ωB97M-V/SMD//B3LYP-D4 predicts that the first intermediate (INT1) of H3PO4-promoted hydrolytic Si–N scission in the SiN_x model cluster Si(NHSiH3)(NH2)2-NHSiH3 in water (3 further explicit waters, etchant at 1 mol/L, associative path; at this point: adduct) has a Si-N Wiberg bond order (bond to the leaving group) of 0.74, an intrinsic atomic orbital charge on the central Si of 1.72 e, an intrinsic atomic orbital charge on the leaving N of -1.20 e and a Si-O Wiberg bond order (new bond) of 0.39.

ωB97M-V/SMD//B3LYP-D4 gives the third intermediate in the aqueous cleavage of the Si-N bond of Si(NHSiH3)F2-NHSiH3 (a cluster model of silicon nitride) by HF2⁻ (3 further explicit waters, etchant at 1 mol/L, associative path; at this point: adduct) a Si-N Wiberg bond order (bond to the leaving group) of 0.62, an intrinsic atomic orbital charge on the central Si of 1.92 e and an intrinsic atomic orbital charge on the leaving N of -1.19 e.

ωB97M-V/SMD//B3LYP-D4 gives the second intermediate in the aqueous cleavage of the Si-N bond of Si(NH2)3-NHSi(NH2)3 (a cluster model of silicon nitride) by HF with H3O⁺ (3 further explicit waters, etchant at 1 mol/L, its parts already together, associative path; at this point: adduct) a Si-N Wiberg bond order (bond to the leaving group) of 0.78, an intrinsic atomic orbital charge on the central Si of 1.80 e, an intrinsic atomic orbital charge on the leaving N of -1.19 e and a Si-F Wiberg bond order (new bond) of 0.57.

ωB97M-V/SMD//B3LYP-D4 gives the second transition state in the aqueous cleavage of the Si-N bond of Si(NH2)2-NH in the ring Si(NH2)2NH(SiH2NH)2 (a cluster model of silicon nitride) by water (3 further explicit waters, in pure water, associative path; at this point: H transfer) a Si-N Wiberg bond order (bond to the leaving group) of 0.52, an intrinsic atomic orbital charge on the central Si of 1.73 e and an intrinsic atomic orbital charge on the leaving N of -1.05 e.

ωB97M-V/SMD//B3LYP-D4 predicts that the first Si-N cleavage intermediate (silicon nitride cluster model Si(NH2)2(OH)-NHSiH3, etchant H3PO4, aqueous) (3 further explicit waters, etchant at 1 mol/L, associative path; at this point: adduct) has a Si-N Wiberg bond order (bond to the leaving group) of 0.76, an intrinsic atomic orbital charge on the central Si of 1.76 e and an intrinsic atomic orbital charge on the leaving N of -1.18 e.

ωB97M-V/SMD//B3LYP-D4 predicts that the fourth transition state in the aqueous cleavage of the Si-N bond of Si(OH)3-NH2 (a cluster model of silicon nitride) by NH2O⁻ (3 further explicit waters, etchant at 1 mol/L, associative path; at this point: Si-N breaks) has a Si-N Wiberg bond order (bond to the leaving group) of 0.22, an intrinsic atomic orbital charge on the central Si of 1.84 e and an intrinsic atomic orbital charge on the leaving N of -0.80 e.

ωB97M-V/SMD//B3LYP-D4 gives the second activated complex formed as HF splits the silicon–nitrogen bond of Si(OH)3-NHCH3 (a cluster mimicking SiCN) in aqueous solution (3 further explicit waters, etchant at 1 mol/L, associative path; at this point: Si-N breaks) a Si-N Wiberg bond order (bond to the leaving group) of 0.10, an intrinsic atomic orbital charge on the central Si of 1.97 e and an intrinsic atomic orbital charge on the leaving N of -0.68 e.

ωB97M-V/SMD//B3LYP-D4 predicts that the third transition state for Si–N bond breaking in aqueous silicon nitride etching by H2O with the aid of H3PO4 (cluster model Si(OH)3-N(SiH3)2) (3 further explicit waters, etchant at 1 mol/L, associative path; at this point: Si-N breaks) has a Si-N Wiberg bond order (bond to the leaving group) of 0.22, an intrinsic atomic orbital charge on the central Si of 1.88 e and an intrinsic atomic orbital charge on the leaving N of -1.13 e.

ωB97M-V/SMD//B3LYP-D4 gives the first intermediate in the aqueous cleavage of the Si-N bond of Si(NH2)F2-NH2 (a cluster model of silicon nitride) by HF with H3O⁺ (3 further explicit waters, etchant at 1 mol/L, its parts already together, associative path; at this point: adduct) a Si-N Wiberg bond order (bond to the leaving group) of 0.74, an intrinsic atomic orbital charge on the central Si of 1.99 e and an intrinsic atomic orbital charge on the leaving N of -1.00 e.

ωB97M-V/SMD//B3LYP-D4 gives the first intermediate in the aqueous cleavage of the Si-N bond of Si(OSiH3)(NH2)2-NHSiH3 (a cluster model of silicon oxynitride) by water (helped by H3PO4) (3 further explicit waters, etchant at 1 mol/L, associative path; at this point: adduct) a Si-N Wiberg bond order (bond to the leaving group) of 0.78, an intrinsic atomic orbital charge on the central Si of 1.75 e and an intrinsic atomic orbital charge on the leaving N of -1.17 e.

ωB97M-V/SMD//B3LYP-D4 gives TS1 for cleavage of the Si–N bond of Si(NH2)3–NHSiH3 (silicon nitride cluster model) by aqueous H2SO4 (3 further explicit waters, etchant at 1 mol/L, its parts already together, associative path; at this point: Si-O forms) a Si-N Wiberg bond order (bond to the leaving group) of 0.87, an intrinsic atomic orbital charge on the central Si of 1.79 e, an intrinsic atomic orbital charge on the leaving N of -1.20 e and a Si-O Wiberg bond order (forming bond) of 0.06.

ωB97M-V/SMD//B3LYP-D4 predicts that the transition state in the aqueous cleavage of the Si-N bond of Si(OH)-NH at a corner of the cage Si4(NH)6, whose other corners bear H (a cluster model of silicon nitride) by HF with H3O⁺ (3 further explicit waters, etchant at 1 mol/L, its parts already together, direct path with no adduct; at this point: Si-F forms and Si-N breaks) has a Si-N Wiberg bond order (bond to the leaving group) of 0.53, an intrinsic atomic orbital charge on the central Si of 1.80 e, an intrinsic atomic orbital charge on the leaving N of -0.95 e and a Si-F Wiberg bond order (forming bond) of 0.12.